{"formula": "Ga₃As₂Sb", "sg": "Imm2, No. 44", "case": "(100) face, t_film = 8.3 Å", "xc": "PET-OMat-S (machine-learned potential)", "γ_surf [J/m²]": 0.48}
{"formula": "beta-Ga₂O₃", "case": "(110) face, t_film = 12.0 Å", "xc": "PBE+D3(BJ)", "IP [eV]": 6.77}